| Formula | Space group | Theory | Result |
|---|---|---|---|
| Ti2Fe2RhNiAl2 | P-4m2, #115 | PET-OMat-S (machine-learned potential) | elastic constant C44 104.5 GPa; Poisson's ratio (Hill average) 0.284; longitudinal speed of sound in a polycrystal 6.650 km/s; transverse speed of sound in a polycrystal 3.651 km/s; elastic Debye temperature 516.6 K |
| AlBN2 | R3m | hybrid DFT (HSE06) | density 3.361 g/cm³; mean distance to the nearest neighbour 1.638 Å; lattice constant a 2.841 Å; lattice constant c 13.95 Å; mean distance from the Al site to its 4 nearest neighbours 1.816 Å |
| Ca2CuInO3S | P4/nmm, #129 | MACE-MPA-0 (machine-learned potential) | lowest optical phonon at the zone centre (negative if imaginary) -150.4 cm⁻¹ |
| NbMnNiAl | F-43m | r2SCAN+rVV10 | volume 13.1 Å³/atom |